PBEsol run on TiTaSi4 [No. 22], substitutional Mo impurity at the Ti site, 1/6 substitution finished: density of states within about 0.4 eV of the Fermi level = 0.317 states/eV per atom
r2SCAN run on Mo3Ir [P42/mmc], under -1.2% of biaxial strain in the (001) plane finished: density of states within about 0.4 eV of the Fermi level = 1.019 states/eV per atom
rSCAN run on RuTe2 [Pa-3] finished: density of states within about 0.4 eV of the Fermi level = 0.416 states/eV per atom
LDA run on TaMo3S8 [No. 25], neutral vacancy on the S sublattice (site 1 of 4), 24-atom host supercell finished: density of states within about 0.4 eV of the Fermi level = 0.342 states/eV per atom